Simulation summary

Task: estimate the r2SCAN result for Ni₆InAs (space group #123).
Answer: G 74 GPa and E-modulus 197 GPa

Task: estimate the r2SCAN result for AgSbTe (space group #62).
Answer: G 11 GPa and E-modulus 29 GPa

Q: What does r2SCAN give for Ba₃In₄O₉ (space group #155)?
A: The G is 48 GPa and the E-modulus is 127 GPa.

Q: What does r2SCAN+rVV10 give for TiRh3Zn2 (space group P-3m1)?
A: The G is 88 GPa and the E-modulus is 231 GPa.

Task: estimate the r2SCAN result for Ruddlesden-Popper Sr₂CoO₄.
Answer: G 68 GPa and E-modulus 174 GPa

Task: estimate the r2SCAN+rVV10 result for Zn2SnGeP4 (space group I-4).
Answer: G 49 GPa and E-modulus 121 GPa

Q: What does r2SCAN+rVV10 give for orthorhombic dicalcium germanide?
A: The G is 24 GPa and the E-modulus is 60 GPa.

Q: What does r2SCAN+rVV10 give for GeNb₃Te₆ (space group #62)?
A: The G is 25 GPa and the E-modulus is 61 GPa.

Q: What does r2SCAN give for BaBe(PO₄)F (space group #9)?
A: The G is 42 GPa and the E-modulus is 106 GPa.

Q: What does r2SCAN give for CuInSnS₄ (space group #74)?
A: The G is 35 GPa and the E-modulus is 93 GPa.

Task: estimate the r2SCAN+rVV10 result for Sc₂SbTe (space group #194).
Answer: G 43 GPa and E-modulus 106 GPa

Q: What does r2SCAN give for Ti₂MoIn (space group #225)?
A: The G is 42 GPa and the E-modulus is 114 GPa.

Q: What does r2SCAN give for SrI2-type calcium chloride?
A: The G is 18 GPa and the E-modulus is 46 GPa.

Task: estimate the r2SCAN result for CuAlOS (space group #129).
Answer: G 42 GPa and E-modulus 113 GPa

Q: What does r2SCAN+U+rVV10 give for USb2O6 (space group C2/m)?
A: The G is 39 GPa and the E-modulus is 93 GPa.

Task: estimate the r2SCAN result for Ti2Pd3 (space group Cmcm).
Answer: G 42 GPa and E-modulus 116 GPa

Q: What does r2SCAN+rVV10 give for Ge2Te3 (space group P-31m)?
A: The G is 10 GPa and the E-modulus is 24 GPa.

Q: What does r2SCAN give for HfTi₂N (space group #12)?
A: The G is 93 GPa and the E-modulus is 233 GPa.

Q: What does r2SCAN give for Y10Ge3Si3 (space group P-62m)?
A: The G is 56 GPa and the E-modulus is 135 GPa.

Task: estimate the r2SCAN+rVV10 result for Tl₂CdGeTe₄ (space group #121).
Answer: G 13 GPa and E-modulus 35 GPa

Q: What does r2SCAN give for Ti2ZnO (space group Cmcm)?
A: The G is 86 GPa and the E-modulus is 218 GPa.

Q: What does r2SCAN+rVV10 give for Hf₂Zn (space group #139)?
A: The G is 67 GPa and the E-modulus is 170 GPa.

Q: What does r2SCAN give for Ca₃Pd₃Hg (space group #63)?
A: The G is 21 GPa and the E-modulus is 57 GPa.

Q: What does r2SCAN give for LuIr2 (space group Fd-3m)?
A: The G is 101 GPa and the E-modulus is 264 GPa.